Computed values

Formula & Space group & Theory & Result \\
\hline
calcium nickel rhodium oxide Ca$_2$NiRhO$_6$ & C2/m & r2SCAN+U & field gradient Vzz (Ca) -2.94 ×10²¹ V/m²; field gradient's asymmetry (Ca) 0.41; quadrupole coupling size (Ca) 2.90 MHz; highest NQR line (Ca) 0.610 MHz; field gradient Vzz (Ni) -0.20 ×10²¹ V/m²; field gradient's asymmetry (Ni) 0.35 \\
cesium americium sulfide CsAmS$_2$ & R$\bar{3}$m & r2SCAN+rVV10 & field gradient Vzz (Cs) -15.9 ×10²¹ V/m²; field gradient's asymmetry (Cs) 0.00; quadrupole coupling size (Cs) 1.32 MHz; highest NQR line (Cs) 0.283 MHz; field gradient Vzz (S) 1.01 ×10²¹ V/m²; field gradient's asymmetry (S) 0.00 \\
nickel ruthenium phosphide NiRuP$_6$ & C2/m & DFT-r2SCAN & field gradient Vzz (Ni) -3.07 ×10²¹ V/m²; field gradient's asymmetry (Ni) 0.24; quadrupole coupling size (Ni) 12.0 MHz; highest NQR line (Ni) 6.08 MHz; field gradient Vzz (Ru) -1.09 ×10²¹ V/m²; field gradient's asymmetry (Ru) 0.09 \\
TaCuZnGa intermetallic & Pmmm & DFT-r2SCAN & field gradient Vzz (Ga) 10.8 ×10²¹ V/m²; field gradient's asymmetry (Ga) 0.14; quadrupole coupling size (Ga) 44.5 MHz; highest NQR line (Ga) 22.3 MHz \\
Ba2V2TeO10 & Pbca & DFT-r2SCAN & field gradient Vzz (Ba) -4.30 ×10²¹ V/m²; field gradient's asymmetry (Ba) 0.92; quadrupole coupling size (Ba) 24.5 MHz; highest NQR line (Ba) 13.9 MHz; field gradient Vzz (V) -4.07 ×10²¹ V/m²; field gradient's asymmetry (V) 0.83 \\
Fe$_3$CoRh$_{12}$ intermetallic & P4/mmm & DFT-r2SCAN & field gradient Vzz (Co) 0.92 ×10²¹ V/m²; field gradient's asymmetry (Co) 0.00; quadrupole coupling size (Co) 9.38 MHz; highest NQR line (Co) 2.01 MHz \\
calcium copper sulfide CaCu$_2$S$_2$ & I4$_1$/amd & DFT-r2SCAN & field gradient Vzz (Ca) -0.113 ×10²¹ V/m²; field gradient's asymmetry (Ca) 0.00; quadrupole coupling size (Ca) 0.112 MHz; highest NQR line (Ca) 0.024 MHz; field gradient Vzz (Cu) -10.3 ×10²¹ V/m²; field gradient's asymmetry (Cu) 0.08 \\
yttrium iridium aluminum silicide Y$_2$Ir$_3$AlSi$_4$ & P$\bar{4}$m2 & DFT-r2SCAN & field gradient Vzz (Y) 4.46 ×10²¹ V/m²; field gradient's asymmetry (Y) 0.12; field gradient Vzz (Al) -0.95 ×10²¹ V/m²; field gradient's asymmetry (Al) 0.00; quadrupole coupling size (Al) 3.37 MHz; highest NQR line (Al) 1.01 MHz \\
SrPtZn intermetallic & Pnma & DFT-r2SCAN & field gradient Vzz (Sr) 2.22 ×10²¹ V/m²; field gradient's asymmetry (Sr) 0.63; quadrupole coupling size (Sr) 16.4 MHz; highest NQR line (Sr) 2.64 MHz; field gradient Vzz (Zn) 2.99 ×10²¹ V/m²; field gradient's asymmetry (Zn) 0.23 \\
Cr$_5$Se$_6$S$_2$ & P$\bar{3}$m1 & DFT-r2SCAN & field gradient Vzz (Se) 8.86 ×10²¹ V/m²; field gradient's asymmetry (Se) 0.31; field gradient Vzz (S) -1.07 ×10²¹ V/m²; field gradient's asymmetry (S) 0.00; quadrupole coupling size (S) 1.79 MHz; highest NQR line (S) 0.896 MHz \\
NbFe$_2$Ni$_9$ intermetallic & P4/mmm & DFT-r2SCAN & field gradient Vzz (Nb) 0.89 ×10²¹ V/m²; field gradient's asymmetry (Nb) 0.00; quadrupole coupling size (Nb) 6.92 MHz; highest NQR line (Nb) 1.15 MHz; field gradient Vzz (Fe) -0.31 ×10²¹ V/m²; field gradient's asymmetry (Fe) 0.00 \\
lanthanum heptatantalate & P$\bar{6}$c2 & DFT-r2SCAN & field gradient Vzz (La) -2.11 ×10²¹ V/m²; field gradient's asymmetry (La) 0.00; quadrupole coupling size (La) 10.5 MHz; highest NQR line (La) 2.25 MHz \\